| Crystal | Symmetry | Theory | Remark | Result |
|---|---|---|---|---|
| CsRbRuF6 | P312 | r2SCAN | - | net moment 0.22 μB per atom |
| Sr5Ru2N7 | P-1 | r2SCAN | - | computed band gap 0.49 eV |
| Sc5Co4Sn | P4/mmm | r2SCAN | - | volume 17.0 Å³ per atom |
| tetragonal SrLaSi4 | I-4m2 | r2SCAN | - | bulk modulus 70 GPa |
| tetragonal ScMgPt2 | P4/mmm | r2SCAN | - | mean Bader basin volume (Sc) 9.8 Å³; mean Bader basin volume (Mg) 5.3 Å³; mean Bader basin volume (Pt) 25.7 Å³ |
| monoclinic Ce2NiF10·8H2O | P21/c | r²SCAN+U+rVV10 | - | electrons per atom (filled shells, Ce 5d) 1.1; band centre from the valence band top (filled shells, Ce 5d) -4.20 eV; electrons per atom (filled shells, Ce 4f) 0.7; band centre from the valence band top (filled shells, Ce 4f) -3.11 eV; electrons per atom (filled shells, Ni 3d) 8.2; band centre from the valence band top (filled shells, Ni 3d) -1.55 eV |
| monoclinic K3AgCo2F9 | C2/m | HSE06 | - | computed least direct gap 0.99 eV |
| tetragonal FeNi2PtN | P4/mmm | r2SCAN | - | colour CIELAB (L*) 78; colour CIELAB (a*) -2; colour CIELAB (b*) 4; colour CIELAB (C*) 5 |
| monoclinic K3Tl2O4 | C2/c | r2SCAN | - | electrons per atom (filled shells, O 2p) 5.0; band centre from the Fermi level (filled shells, O 2p) -3.23 eV |
| monoclinic Ca2Ni5B4 | C2/m | r2SCAN | metallic, and in good metals electrons carry most of the heat | bulk over shear modulus 1.96; longitudinal sound speed 6.65 km/s; transverse sound speed 3.66 km/s; mean sound speed 4.08 km/s; Debye temperature 532 K; minimum lattice thermal conductivity 1.5 W/(m K) |
| orthorhombic ordered Ba0.5Ca0.5Ga | Cmcm | r2SCAN | - | quadrupole coupling size (Ca) 0.768 MHz; highest NQR line (Ca) 0.163 MHz; field gradient Vzz (Ga) 2.66 ×10²¹ V/m²; field gradient's asymmetry (Ga) 0.09; quadrupole coupling size (Ga) 11.0 MHz; highest NQR line (Ga) 5.50 MHz |
| tetragonal ZrTaRu2 | P4/mmm | r2SCAN | - | nearest neighbours (Ta–Ru) 2.72 Å; nearest neighbours (Zr–Ru) 2.84 Å |
| monoclinic Na5SnP3 | P21/c | r2SCAN | - | mean Bader charge (Na) 0.81 e; mean Bader charge (Sn) 0.84 e; mean Bader charge (P) -1.64 e |
| monoclinic ScGa6Al2 | P21/c | r2SCAN | - | unscreened plasma energy of free electrons 5.01 eV; least unscreened plasma energy over polarisations 4.35 eV; lowest plasmon 14.33 eV; plasmonic quality −ε1/ε2 at 633 nm 0.67; sunlight absorbed by an opaque piece 24 %; daylight through a 10 nm film 12 % |
| MoOCl3 | P21/c | r²SCAN+U+rVV10 | - | field gradient Vzz (Mo) 9.66 ×10²¹ V/m²; field gradient's asymmetry (Mo) 0.46; quadrupole coupling size (Mo) 5.14 MHz; highest NQR line (Mo) 1.48 MHz; field gradient Vzz (O) -3.64 ×10²¹ V/m²; field gradient's asymmetry (O) 0.49 |
| ZnMnP2O7 | P-1 | r²SCAN+U | - | electrons per atom (filled shells, Zn 3d) 10; band centre from the valence band top (filled shells, Zn 3d) -5.25 eV; electrons per atom (filled shells, Mn 3d) 5.1; band centre from the valence band top (filled shells, Mn 3d) -2.29 eV; electrons per atom (filled shells, P 3p) 1.1; band centre from the valence band top (filled shells, P 3p) -6.59 eV |